The reaction Zn* + 2 F* + C2H6(g) → Zn vacancy + ZnF(C2H5)(g) + HF(g) at a top Zn atom (originally bonded to 5 F) on (110) facet of ZnF$_{2}$ (1.65 nm² cell) was studied in RPBE//r2SCAN+rVV10 (remark: r2SCAN+rVV10 missed its lab check on which materials etch), where its energy of the overall reaction per atom removed equals 2.50 eV.
The reaction Al* + 3 F* + 2 HI(g) → Al vacancy + AlFI2(g) + 2 HF(g) at a top Al atom (originally bonded to 3 F and 3 O) on (0001) surface of fluorinated α-Al$_{2}$O$_{3}$, 10.2 F atoms/nm² (in a rebuilt form of the surface, 1.37 nm² cell) was studied in r2SCAN+rVV10 (remark: this method missed its lab check on which materials etch; the starting site has a lower form; the surface has many rebuilt forms, and lower ones may exist), where its energy of the overall reaction per atom removed equals 5.37 eV.
The reaction Sn* + 4 F* + 2 Hhfac(g) → Sn vacancy + SnF2(hfac)2(g) + 2 HF(g) at a top Sn atom (originally bonded to 6 F) on SnF4(001) (1.65 nm² cell) was studied in HSE06-D3(BJ)//r2SCAN+rVV10 (remark: r2SCAN+rVV10 missed its lab check on which materials etch), where its energy of the overall reaction per atom removed equals 3.37 eV.
Within RPBE//r2SCAN+rVV10, the reaction Hf* + 4 F* + 4 HCOOH(g) → Hf vacancy + Hf(HCOO)4(g) + 4 HF(g) at a top Hf atom (originally bonded to 6 F) on HfF$_{4}$ (amorphous) (1.39 nm² cell) (remark: r2SCAN+rVV10 missed its lab check on which materials etch; one site of one small amorphous model) is found to have an energy of the overall reaction per atom removed of 2.42 eV.
The reaction Mg* + 2 Cl* + pyridine(g) → Mg vacancy + MgCl2(py)(g) (py = pyridine) at a top Mg atom (originally bonded to 5 Cl) on (10-14) facet of MgCl$_{2}$ (1.56 nm² cell) was studied in ωB97M-V//r2SCAN+rVV10 (remark: not checked against measurements), where its energy of the overall reaction per atom removed equals 1.90 eV.
Within RPBE//r2SCAN+rVV10, the reaction Hf* + 4 F* + Hhfac(g) → Hf vacancy + HfF3(hfac)(g) + HF(g) at a top Hf atom (originally bonded to 5 F and 1 O) on a-HfO$_{2}$ with an areal fluorine density of 6.7×10¹⁴ cm⁻² (1.19 nm² cell) (remark: r2SCAN+rVV10 missed its lab check on which materials etch; one patch of a glass that a learned potential made; the surface is metastable, as it has a lower form) is found to have an energy of the overall reaction per atom removed of 1.72 eV.
Within HSE06-D3(BJ)//r2SCAN+rVV10, the etch reaction PbF2(s) + CH4(g) → PbF(CH3)(g) + HF(g) of bulk solid phase of PbF$_{2}$ in Fm-3m (remark: only r2SCAN+rVV10 has a lab check's verdict) is found to have an energy of the overall reaction per atom removed of 3.91 eV.
Within HSE06-D3(BJ)//r2SCAN+rVV10, the reaction Zr* + 4 F* + 3 Zn(C2H5)2(g) → ZrF(C2H5)3(g) + 3 ZnF(C2H5)(g) at the added Zr atom (originally bonded to 6 F) on β-ZrF$_{4}$(100) with one ZrF$_{4}$ adunit (1.54 nm² cell) (remark: r2SCAN+rVV10 missed its lab check on which materials etch) is found to have an energy of the overall reaction per atom removed of 5.26 eV.
Within rev-vdW-DF2//r2SCAN+rVV10, the reaction Co* + 2 Cl* + PEt3(g) → Co vacancy + CoCl2(PEt3)(g) at a top Co atom (originally bonded to 5 Cl) on (10-14) facet of CoCl$_{2}$ (1.49 nm² cell) (remark: not checked against measurements; another spin state is close in energy; its electronic state is in doubt) is found to have an energy of the overall reaction per atom removed of 0.56 eV.
The reaction Ga* + 3 F* + 2 Si(CH3)3(OCH3)(g) → Ga vacancy + GaF(OCH3)2(g) + 2 SiF(CH3)3(g) at a top Ga atom (originally bonded to 5 F) on GaF$_{3}$(01-12) at its fivefold site (2.01 nm² cell) was studied in RPBE//r2SCAN+rVV10 (remark: r2SCAN+rVV10 missed its lab check on which materials etch), where its energy of the overall reaction per atom removed equals 1.62 eV.
Within r2SCAN+rVV10, the reaction Ni* + 2 Cl* + SMe2(g) → Ni vacancy + NiCl2(SMe2)(g) at a top Ni atom (originally bonded to 5 Cl) on NiCl2(10-14) (1.44 nm² cell) (remark: not checked against measurements) is found to have an energy of the overall reaction per atom removed of 2.15 eV.
Within ωB97M-V//r2SCAN+rVV10, the reaction Sn* + 4 F* + Al(CH3)3(g) → Sn vacancy + SnF3(CH3)(g) + AlF(CH3)2(g) at a top Sn atom (originally bonded to 5 O and 1 F) on fluorinated rutile SnO$_{2}$(110) slab with 9.3 surface F per nm² (1.29 nm² cell) (remark: r2SCAN+rVV10 missed its lab check on which materials etch; sensitive to the slab's thickness) is found to have an energy of the overall reaction per atom removed of 4.07 eV.
The reaction Al* + 3 F* + HCOOH(g) → Al vacancy + AlF2(HCOO)(g) + HF(g) at a top Al atom (originally bonded to 5 F) on fivefold-coordinated site on the α-AlF$_{3}$ (01-12) surface (1.92 nm² cell) was studied in HSE06-D3(BJ)//r2SCAN+rVV10 (remark: r2SCAN+rVV10 missed its lab check on which materials etch), where its energy of the overall reaction per atom removed equals 4.89 eV.
The reaction Hf* + 4 F* + 3 H(Me2amd)(g) → Hf vacancy + HfF(Me2amd)3(g) + 3 HF(g) (Me2amd = N,N'-dimethylacetamidinate) at a top Hf atom (originally bonded to 6 F) on (100) facet of HfF$_{4}$ (1.52 nm² cell) was studied in HSE06-D3(BJ)//r2SCAN+rVV10 (remark: r2SCAN+rVV10 missed its lab check on which materials etch), where its energy of the overall reaction per atom removed equals 4.35 eV.
The reaction Al* + 3 F* + Hhfac(g) → Al vacancy + AlF2(hfac)(g) + HF(g) at a top Al atom (originally bonded to 4 F and 2 O) on AlOF (amorphous) (in a rebuilt form of the surface, 1.39 nm² cell) was studied in r2SCAN+rVV10 (remark: this method missed its lab check on which materials etch; one site of one small amorphous model), where its energy of the overall reaction per atom removed equals 4.64 eV.
The reaction In* + 3 HCl(g) + PEt3(g) → In vacancy holding 3 H + InCl3(PEt3)(g) at a top In atom (originally bonded to 5 O) on clean (111) surface of bixbyite In$_{2}$O$_{3}$ (1.78 nm² cell) was studied in rev-vdW-DF2//r2SCAN+rVV10 (remark: not checked against measurements; the last uptake includes an O atom's return to its site), where its energy of the overall reaction per atom removed equals -2.82 eV.
The reaction Zn* + 2 F* + 2 Hacac(g) → Zn vacancy + Zn(acac)2(g) + 2 HF(g) at a top Zn atom (originally bonded to 4 F and 1 O) on (10-10) surface of fluorinated wurtzite-type ZnO, 11.9 F atoms/nm² (1.34 nm² cell) was studied in r2SCAN+rVV10 (remark: this method missed its lab check on which materials etch; the surface is metastable, as it has a lower form), where its energy of the overall reaction per atom removed equals 1.66 eV.
Within ωB97M-V//r2SCAN+rVV10, the etch reaction LiF(s) + HCl(g) → LiCl(g) + HF(g) of bulk solid phase of LiF in Fm-3m (remark: only r2SCAN+rVV10 has a lab check's verdict) is found to have an energy of the overall reaction per atom removed of 2.55 eV.
Within r2SCAN+rVV10, the reaction In* + 3 F* + CH3OH(g) → In vacancy + InF2(OCH3)(g) + HF(g) at a top In atom (originally bonded to 6 F) on (01-12) facet of InF$_{3}$ (1.17 nm² cell) (remark: this method missed its lab check on which materials etch) is found to have an energy of the overall reaction per atom removed of 5.37 eV.
The reaction Ti* + 4 F* + 4 SiCl4(g) → Ti vacancy + TiCl4(g) + 4 SiFCl3(g) at a top Ti atom (originally bonded to 4 O and 2 F) on fluorinated anatase TiO$_{2}$(101) at an F density of 10.3 per nm² (1.16 nm² cell) was studied in ωB97M-V//r2SCAN+rVV10 (remark: r2SCAN+rVV10 missed its lab check on which materials etch), where its energy of the overall reaction per atom removed equals 2.49 eV.
The etch reaction 1/2 Ga2O3(s) + 3 Hhfac(g) → Ga(hfac)3(g) + 1.5 H2O(g) of bulk solid phase of Ga$_{2}$O$_{3}$ in C2/m was studied in rev-vdW-DF2//r2SCAN+rVV10 (remark: only r2SCAN+rVV10 has a lab check's verdict), where its energy of the overall reaction per atom removed equals -0.28 eV.
The etch reaction 1/2 Cr2O3(s) + 3 Hacac(g) → Cr(acac)3(g) + 1.5 H2O(g) of bulk Cr2O3 in R-3c was studied in ωB97M-V//r2SCAN+rVV10 (remark: only r2SCAN+rVV10 has a lab check's verdict), where its energy of the overall reaction per atom removed equals -0.41 eV.
The reaction Mn* + 2 Cl* + 2 Hacac(g) → Mn vacancy + Mn(acac)2(g) + 2 HCl(g) at a top Mn atom (originally bonded to 5 Cl) on MnCl2(10-14) (1.58 nm² cell) was studied in HSE06-D3(BJ)//r2SCAN+rVV10 (remark: r2SCAN+rVV10 missed its lab check on which materials etch), where its energy of the overall reaction per atom removed equals 2.92 eV.
Within r2SCAN+rVV10, the etch reaction ZnCl2(s) + 2 CO(g) → ZnCl2(CO)2(g) of bulk solid phase of ZnCl$_{2}$ in Pna21 is found to have an energy of the overall reaction per atom removed of 1.08 eV.